Calculated properties

| crystal | case | functional | mean Bader charge of Zr [e] | mean Bader charge of O [e] | mean Bader charge of C [e] |
|---|---|---|---|---|---|
| tetragonal (P42/nmc) ZrO2 with C on 1.56% of the anion sites and compensating vacancies on 1.56% of the O sites | stress-free, Zr32CO62 cell | r2SCAN+rVV10 | 2.68 | -1.35 | -1.91 |